Within LDA, Tl2SbBi (P4/mmm) (+2% uniaxial strain along [001], other dimensions held) is found to have a D(E) averaged from about 0.2 eV below to about 0.2 eV above EF of 0.533 states/eV per atom, an average Fermi velocity of 6.482 10⁵ m/s, a strain energy of 2.224 meV atom⁻¹ and an applied uniaxial stress (σ > 0 for tension) of 0.993 GPa.
Within PBEsol, MgIn2HfO6 (P-3m1) (+2.25% uniaxial strain along [11-20], other dimensions held) is found to have a lowest q = 0 optical phonon frequency ν_opt (minus sign if imaginary) of 68.92 cm^-1, an average high-frequency dielectric constant of 4.924 and a direction-averaged n(0) of 2.219.
TiSi3O8 (R3m, #160) (under uniaxial strain of -4.5% in the [1-100] direction, other dimensions fixed) was studied in PBEsol (remark: doubtful), where its electron effective mass equals 3.04 m_0.
Within LDA, MgCd4Zn3O8 (Pm, #6) (uniaxially strained by -2.4% along [001]) is found to have a reciprocal of the direction-averaged inverse hole effective mass of 0.288 m_0, a strain energy of 1.701 meV atom⁻¹ and an applied uniaxial stress (σ > 0 for tension) of -1.644 GPa.
Within GLLB-SC, KCaCO3F (P-6m2, #187) (remark: doubtful) is found to have a reciprocal of the direction-averaged inverse hole effective mass of 1.952 m_0.
LuAl3O6 (R3) was studied in PBEsol, where its reciprocal of the direction-averaged inverse hole effective mass equals 2.373 m_0, its polycrystalline shear modulus in the Voigt-Reuss-Hill approximation equals 107.8 GPa, its E_Hill equals 274.5 GPa, its stiffness matrix element C11 equals 388.2 GPa and its stiffness matrix element C12 equals 167.6 GPa.
ReFePt2 (Pmmm) (on the lattice of MnFePt2) was studied in PBEsol, where its total magnetic moment per atom equals 0.0 μB/atom.
Within r2SCAN, Ti2GeSi3 (Aem2, #39) is found to have a D_calc of 4.787 g/cc, an average nearest-neighbor distance ⟨dNN⟩ of 2.618 Å, a unit-cell parameter a of 9.151 Å, a lattice constant b of 4.577 Å, a unit-cell parameter c of 8.369 Å and an average Ti-site bond length (10 nearest neighbors) of 2.711 Å.
Within PBEsol, Pb2AsNbO6 (Pmm2, #25) is found to have an E_form of -1.7 eV per atom.
A sheet of PbSb2Te4 was studied in r2SCAN, where its ionisation energy equals 5.3 eV.
Within optB88-vdW, HfZrN (Pm, #6) ((001) plane strained biaxially by -0.75%) is found to have a D(E) averaged from about 0.4 eV below to about 0.4 eV above EF of 0.494 states/eV per atom.
Within PBEsol, TiSi2O6 (C2) is found to have a lowest q = 0 optical phonon frequency ν_opt (minus sign if imaginary) of 75.12 cm^-1, an average high-frequency dielectric constant of 2.885 and a direction-averaged n(0) of 1.699.